First-principles data

With DFT (PBEsol), we obtain for the (001) surface of orthorhombic NiGe in Pnma (5.7 Å thin film) a specific surface energy of 1.6 J/m^2. Calculations on the (110) surface of Ta2V3CN4 in I4/mmm (4.2 Å thin film) with DFT (PBE) (remark: doubtful: it includes the strain energy of another functional's geometry) yield a specific surface energy of 1.1 J/m^2. With SevenNet-l3i5+D3(BJ) (machine-learned potential), we obtain for the (10-10) surface of InGaS3 in R32 (7.3 Å film) a specific surface energy of 0.2 J/m^2. With r²SCAN+rVV10, we obtain for the (10-10) surface of wurtzite CdTe in P63mc (4.0 Å film) (remark: doubtful: it includes the strain energy of another functional's geometry) a specific surface energy of 0.3 J/m^2. With PET-OMAD-S (machine-learned potential), we obtain for the (11-20) surface of TiMoN2 in P-6m2 (4.3 Å film) a specific surface energy of 2.3 J/m^2. Calculations on the (100) surface of D022 TiAl3 (9.5 Å thin film) with DFT (PBE) (remark: doubtful: it includes the strain energy of another functional's geometry) yield a specific surface energy of 1.8 J/m^2. With EAM (force field), we obtain for the (110) surface of L10 FeNi in P4/mmm (3.5 Å film) a specific surface energy of 1.9 J/m^2. Calculations on the (010) surface of Fe3CoPdNi in Cm (7.2 Å thin film) with DFT (r2SCAN) (remark: doubtful: it includes the strain energy of another functional's geometry) yield a specific surface energy of 2.3 J/m^2. With DFT (PBEsol), we obtain for the (100) surface of PtNi2 in Immm (4.0 Å thin film) (remark: doubtful: it includes the strain energy of another functional's geometry) a specific surface energy of 2.5 J/m^2. Calculations on the (110) surface of Li2ClBr in P4/mmm (16.0 Å thin film) with DFT (PBEsol) (remark: doubtful: it includes the strain energy of another functional's geometry) yield a specific surface energy of 0.2 J/m^2. Calculations on the (101) surface of SrCa in P4/mmm (13.4 Å film) with PET-OMat-S (machine-learned potential) yield a specific surface energy of 0.3 J/m^2. Calculations on the (0001) surface of A-Gd2O3 (5.8 Å thin film) with DFT (PBE) (remark: doubtful: it includes the strain energy of another functional's geometry) yield a specific surface energy of 0.6 J/m^2. With PET-OMat-S (machine-learned potential), we obtain for the (0001) surface of Pt3PdBi8 in R-3 (11.7 Å thin film) a specific surface energy of 0.6 J/m^2. Calculations on the (100) surface of Hf5NbN6 in C2/m (4.7 Å thin film) with DFT (PBEsol) yield a specific surface energy of 3.0 J/m^2. Calculations on the (100) surface of WMoSi4 in Cmmm (9.0 Å thin film) with DFT (PBEsol) yield a specific surface energy of 2.5 J/m^2. Calculations on the (110) surface of MnFeAl2 in P4/mmm (4.0 Å film) with DFT (PBEsol) yield a specific surface energy of 2.1 J/m^2.